Simulation summary

[PBEsol ΔSCF on r²SCAN+rVV10 geometries] (111) facet of In2O3 in the bixbyite structure, hydroxylated to 3.4 bridging OH per nm², surface In atom (bonded to 5 O; 1.4 Å below the adsorbate-free surface's top heavy atom) beside reacted HCl (split into Cl (on In) and H (on O)), at a coverage of 0.56/nm² (remark: its lab check passed, but had no case like this; its calibration, in a metal, may not carry over; other products may be lower): In 3d5/2 binding energy (referenced to the vacuum level of the adsorbate-free surface, calibrated to one measured line) = 448.51 eV